Calculated properties

Within r²SCAN, O trapped at a vacancy of W in WC (P-6m2) (O next to 5 W and 1 C, host C displaced off the lattice sites) is found to have a ħω_min of the three O normal modes (frozen host) of 55 meV, an intermediate ħω of the three localized O modes in a rigid host lattice of 57 meV and a vibrational quantum hν of O in a rigid host (stiffest of three modes) of 60 meV.
Within r²SCAN, O migration by the interstitial mechanism in RuSi (Pm-3m) (at the highest saddle for diffusion in three dimensions, O next to 1 Si and 2 Ru) is found to have a vibrational quantum of O for the lower of two modes orthogonal to the reaction coordinate (rigid host) of 75 meV and a vibrational quantum of O for the higher of two modes orthogonal to the reaction coordinate (rigid host) of 94 meV.
Within r²SCAN, O trapped at a vacancy of Al in TiAl (P4/mmm) (O next to 1 Al and 4 Ti, one Ti atom moved from its own site to a site of Al) (remark: run without spin, though r2SCAN would give the crystal moments) is found to have a ħω_min of the three O normal modes (frozen host) of 44 meV, an intermediate ħω of the three localized O modes in a rigid host lattice of 55 meV and a vibrational quantum hν of O in a rigid host (stiffest of three modes) of 58 meV.
O migration by the interstitial mechanism in RhSi (Pnma) (at the highest saddle for diffusion along [010], O next to 2 Si) was studied in r²SCAN, where its vibrational quantum of O for the lower of two modes orthogonal to the reaction coordinate (rigid host) equals 27 meV and its vibrational quantum of O for the higher of two modes orthogonal to the reaction coordinate (rigid host) equals 98 meV.